First-principles data

Ru(0001)-(2×2)-O (hcp hollow, 1/4 ML), band of the in-plane vibration of H bonded to three Ru (the higher in wavenumber of 2 such; one mode per cell) at the reacting site after the step Pt(MeCp)Me3 → C9H15Pt* + H* (Pt(MeCp)Me3 dissociates at a C-H bond of the ring's methyl), cell area 1.0 nm² by r2SCAN+rVV10 (remark: not checked against measurements; the product may have lower forms) -> infrared intensity I⊥ (per cell, field perpendicular to the surface plane) 0.0 km/mol
Si(110) with adsorbed H covering the rest of the surface, band of the Si-Cl stretch of Cl bonded to Si (2 modes per cell) at the reacting site after the step SiH2Cl2(g) → SiH2Cl* + Cl* (at two bonded surface atoms (bare Si and bare Ge)), cell area 1.3 nm² by PBEsol (remark: not checked against measurements; the product may have lower forms) -> infrared intensity I⊥ (per cell, field perpendicular to the surface plane) 28 km/mol
(101)-oriented alpha-cristobalite SiO2 with 4.9 Q3 Si-OH surface sites per nm², band of the Hf-O stretch of O bonded to Hf and Si (mixed with the Hf-O stretch of OH bonded to Hf; one mode per cell) at the reacting site after the step Hf-O-H* + SiH(NMe2)3 → Hf-O-SiH(NMe2)2* + HNMe2 (earlier: HfCl4 binds at O-H and loses Cl as HCl, then H2O replaces the grafted group's Cl with OH, releasing HCl (three times)), cell area 1.6 nm² by PBEsol (remark: not checked against measurements; the product may have lower forms; less sure, as it couples to atoms that were held; rough, from few k-points) -> IR band intensity per simulation cell (sum over both field directions parallel to the surface) 71 km/mol
β-Si3N4(0001) with 6.0 NH2 and 6.0 NH per nm², band of the twist of NH2 bonded to two Si (mixed with the Mo-N stretch of N bonded to Mo and Si; one mode per cell) at the reacting site after the step N-MoF5* + NH3 → N-MoF4(NH2)* + HF (earlier: MoF6 binds at N-H and loses F as HF; one surface proton had also moved), 1.5 nm² cell by PBEsol (remark: not checked against measurements; the product may have lower forms; rough, from few k-points) -> IR band intensity per simulation cell (sum over both field directions parallel to the surface) 170 km/mol
InGaZnO4 (amorphous, surface OH: 6.9 nm⁻²), band of the bend of OH bonded to two Zn (mixed with the W-F stretch of F bonded to W; the lower in wavenumber of 2 such; one mode per cell) at the reacting site before the step O-H* + O-WF5* → (O)2WF4* + HF (earlier: WF6 binds at O-H and loses F as HF), cell area 1.2 nm² by PBEsol (remark: not checked against measurements; one small patch, and a learned potential made the glass) -> infrared intensity I⊥ (per cell, field perpendicular to the surface plane) 20 km/mol
α-Al2O3(0001) (hydroxylated, bridging OH: 15.3 nm⁻²), band of the antisymmetric C-H stretch of CH3 bonded to C (2 modes per cell) at the reacting site after the step O-H* + Ru(EtCp)2 → O-Ru(EtCp)* + EtCpH, cell area 1.4 nm² by r2SCAN+rVV10 (remark: not checked against measurements; the product may have lower forms) -> infrared intensity I⊥ (per cell, field perpendicular to the surface plane) 12 km/mol
adsorbate-free Mo(110), band of the up-and-down vibration of H bonded to three Mo (mixed with the in-plane vibration of H bonded to three Mo; one mode per cell) at the reacting site after the step BH3 → BH2* + H*, cell area 1.1 nm² by r2SCAN+rVV10 (remark: not checked against measurements; the product may have lower forms) -> infrared intensity I⊥ (per cell, field perpendicular to the surface plane) 0.8 km/mol